crystal & space group & method & E$_{vac}$ − E$_{F}$ [eV] \\
\hline
CuNiMn$_{2}$(1 0 1) surface & I4/mmm & r2SCAN & 4.05 \\